DFT (LDA) run on tetragonal LiTaO3 (lithium tantalate) (P4/mbm, No. 127) finished: ω_max(Γ) of the simulation cell = 913.0 cm-1
DFT (LDA) run on (1 0 0)-oriented monoclinic ordered W0.8Mo0.2 surface (C2/m, No. 12), 19.3 Å thick film finished: electron work function = 4.11 eV
PBE+D3(BJ) run on monoclinic ordered HfSnS1.5Te0.5Se2 (Pm, No. 6) finished: cell volume per atom = 25.1 Å^3/atom
DFT-PBEsol run on orthorhombic HfGeO4 (hafnium germanate) (Cmmm, No. 65), boron replacing germanium (B(Ge)), at a (010) biaxial strain of -0.8% (ordered structure's axes), site fraction 1/4 finished: substitution energy = 1.83 eV
rVV10 run on ThS3 (P21/m) finished: electron band mass = 0.65 m0
PET-OMat-S (machine-learned potential) run on (1 1 0)-oriented face-centered cubic cobalt surface, 12.4 Å thick film finished: surface energy γ = 2.50 J/m2; vs measured: Co (Fm-3m): mean surface energy = 1.95 J/m² (solid-vapour, near melting point)
PET-OMat-S (machine-learned potential) run on Pb2SSe (R-3m), neutral Se vacancy, 28-atom cell, from the pure elements finished: defect formation enthalpy ΔHf = 2.23 eV
MACE-MPA-0 (machine-learned potential) run on Ir (iridium), (0 0 1) facet, 11.5 Å thick film finished: surface energy γ = 2.85 J/m2
DFT-PBE run on monoclinic GeHf2O6 (C2, No. 5) finished: calculated energy gap = 4.18 eV
DFT-PBEsol run on Al2Ge2O7 (C2/c) finished: minimum atomic pair distance r_min = 1.712 angstrom
HSE06@PBE run on hexagonal Ga2Se3 (gallium(III) selenide) (P6122, No. 178), (0001) facet, 16.0 Å thick film finished: E_vac − E_CBM = 4.47 eV
DFT-PBE run on hexagonal Au3PtSr4As4 (P63/mmc, No. 194), neutral oxygen in an interstitial position (O(i)), 24-atom simulation cell finished: density of states N(E) averaged over approximately EF ± 0.4 eV = 0.168 states/eV per atom
DFT-PBEsol run on (0 0 1)-oriented B1 scandium monoselenide surface, 10.8 Å thick film finished: density of states N(E) averaged over approximately EF ± 0.2 eV = 0.640 states/eV per atom
DFT-HSE06 run on (11-20)-oriented trigonal Ge3SSeTe surface (P3m1, No. 156), 9.9 Å thick film finished: valence band maximum below the vacuum level = 4.90 eV
DFT-PBE run on FePt (iron platinum), film with its surfaces parallel to the (110) planes, approximately 8 Å thick, with Ni on the outermost Fe sites finished: density of states N(E) averaged over approximately EF ± 0.2 eV = 0.848 states/eV per atom, degree of spin polarisation around EF = -24.60 %, maximum spin magnetic moment on a single atom = 3.012 μB
DFT-PBE run on triclinic ordered Hg0.25Zn0.75S0.5Se0.5 (P1, No. 1) finished: cell volume per atom = 23.4 Å^3/atom
DFT-PBEsol run on delafossite PdCoO2 (R-3m) (remark: doubtful) finished: density of states N(E) averaged over approximately EF ± 0.2 eV = 0.176 states/eV per atom, average electron speed at the Fermi level = 4.792 10⁵ m/s
DFT-PBEsol run on orthorhombic ordered W0.5Mo0.5N (Pmc21, No. 26) finished: unit-cell parameter a = 2.837 angstrom, unit-cell edge length b = 4.933 angstrom, c = 5.672 angstrom
DFT-PBE run on scheelite-type LuVO4 (I41/a), neutral V vacancy, 24-atom cell finished: average outward displacement of the defect's nearest neighbors = 0.249 angstrom, maximum host-atom displacement = 0.285 angstrom
PET-MAD-S 1.6+D3(BJ) (machine-learned potential) run on monoclinic ordered Si2.5Ge1.5C (C2, No. 5), phosphorus replacing germanium (P(Ge)) (site 1 of 2), on 1 of 9 sublattice sites finished: substitution energy = 0.05 eV
HSE06@PBE run on ordered In0.5Ga0.5Se, ultrathin sheet, +2% in-plane biaxial strain finished: E_vac − E_CBM = 4.15 eV
PET-MAD-S 1.6 (machine-learned potential) run on Nb2GeSe (Imm2) finished: E_f = -0.61 eV atom⁻¹
PET-MAD-S 1.6 (machine-learned potential) run on monoclinic BiPb2Sr2As2Cl3 (Cm, No. 8) finished: ω_max(Γ) of the simulation cell = 206.1 cm-1
DFT-PBE run on scotlandite (lead sulfite), (0 1 0) facet, 5.4 Å thick film finished: calculated minimum vertical band gap = 3.367 eV